Simulation summary

| formula | space group | case | method | remark | result |
|---|---|---|---|---|---|
| Co2Sc2Si(100) surface | Immm | 5.6 Å slab | HISS | - | density of states within about 0.2 eV of the Fermi level 0.393 states/eV per atom |
| La2Sb(101) surface | P4/nmm | 12.3 Å slab | DFT (LDA) | doubtful | density of states within about 0.2 eV of the Fermi level 1.335 states/eV per atom |
| Y2Sb | - | (001) film, about 8 Å thick, with Sc for the outermost Y | HSE12s | - | density of states within about 0.2 eV of the Fermi level 0.832 states/eV per atom |
| Al2AuSc3 | - | slab cut parallel to the (110) plane, thickness ~10 Å, Zn replacing the outermost Al atoms | DFT (r2SCAN) | - | density of states within about 0.2 eV of the Fermi level 0.779 states/eV per atom |
| Pt2TaMg(110) surface | P4/mmm | 10.1 Å slab | DFT (PBEsol) | doubtful | density of states within about 0.2 eV of the Fermi level 0.613 states/eV per atom |
| AlFe2 | P-3m1 | - | DFT (LDA) | - | density of states within about 0.2 eV of the Fermi level 0.697 states/eV per atom; mean Fermi velocity 3.804 10⁵ m/s; spin polarisation near the Fermi level -2.34 %; shear modulus (Hill average) 85.61 GPa; Young's modulus (Hill average) 222.7 GPa; elastic constant C11 350.6 GPa |
| SnLiS2 | R-3m | - | hybrid DFT (HSE06) | - | density of states within about 0.2 eV of the Fermi level 0.312 states/eV per atom; mean Fermi velocity 5.498 10⁵ m/s |
| Zr3HfCN3(110) surface | P4mm | 11.4 Å slab | DFT (r2SCAN) | doubtful | density of states within about 0.2 eV of the Fermi level 0.342 states/eV per atom |
| NiRh5(110) surface | P4/mmm | 3.8 Å slab | hybrid DFT (HSE06) | - | density of states within about 0.2 eV of the Fermi level 1.426 states/eV per atom |
| WMo | P4/nmm | (100) surface, 11.1 Å film | N12 | doubtful | density of states within about 0.2 eV of the Fermi level 0.780 states/eV per atom |
| CoNbGe(11-20) surface | P63mc | 6.0 Å slab | DFT (LDA) | - | density of states within about 0.2 eV of the Fermi level 1.027 states/eV per atom; spin polarisation near the Fermi level -18.04 %; largest spin moment on one atom 0.812 μB |
| Bi2Ti3HfP2(11-20) surface | P3m1 | 9.2 Å slab | r2SCAN+D3(BJ)+SOC | - | density of states within about 0.2 eV of the Fermi level 0.510 states/eV per atom |